First-principles data

When the GaF3···(CH3)3CNH2 reactant complex on the gas-phase protonolysis pathway to Ga((CH3)3CNH)F2 + HF (2S+1 = 1) is calculated with ωB97X-D3(BJ), the Ga–F separation for the bond that undergoes scission in the reaction is 1.77 angstrom, the bond order (Mayer) of the Ga–F bond broken on going from reactants to products is 0.96, the H–N separation for the bond that undergoes scission in the reaction is 1.02 angstrom, the bond order (Mayer) of the H–N bond broken on going from reactants to products is 0.95, the r_Ga–N (bond formed during the reaction) is 2.03 angstrom and the Mayer bond order of the Ga–N bond formed in the reaction is 0.58.